At the transition-state theory on ωB97M-V//r2SCAN+rVV10 level, the reaction O-H* + Ru(EtCp)2 → O-Ru(EtCp)* + EtCpH (Ru(EtCp)2 = bis(ethylcyclopentadienyl)ruthenium) at a full inhibitor layer of tris(dimethylamino)(methyl)silane (bound by SiMe(NMe2)3 + H* → SiC5H15N2* + C2H7N; 1.4 per nm²) on a-SiO2 with an OH site density of 4.1 sites/nm² (A = 1.45 nm², P = 10 Pa) (remark: not checked against measurements; one patch of a glass that a learned potential made; the slab has a lower form; with estimated vibrations) shows an Arrhenius activation energy Ea with the adsorbed state as initial state, T = 250 °C of 2.70 eV, a common logarithm of the forward reaction rate coefficient (per second, from the adsorbed state) at 250 °C of -15.0, a lg(k_rev/s⁻¹), T = 250 °C of 2.9, an Arrhenius activation energy of the gaseous product's desorption step, 250 °C of 1.50 eV, a 250 °C desorption rate constant of the gaseous product, as log10(k/s⁻¹) of 3.3 and a log10 of the forward rate per site in s⁻¹ at 250 °C, ignoring the reverse reaction of -20.4.